r2SCAN molecular dynamics gives the recoil ejection of SiF from the surface of F-substituted H:Si(100)-(2×1) (6.8 F/nm² replacing H, originally one H per dimer atom) (1.18 nm² cell, 0 K, one simulation of a 8.461 eV kick along the outward normal to the whole SiF unit, which is anchored by 3 Si-Si bonds and whose Si sits 1.51 Å below the top atom) a restoring force on SiF at 9.01 fs of 3.46 eV/Å, a restoring force on SiF at 18.86 fs of 4.64 eV/Å, a restoring force on SiF at 30.74 fs of 2.26 eV/Å, a restoring force on SiF at 45.5 fs of 1.12 eV/Å, a restoring force on SiF at 61.26 fs of 1.09 eV/Å and a restoring force on SiF at 81.16 fs of 0.96 eV/Å.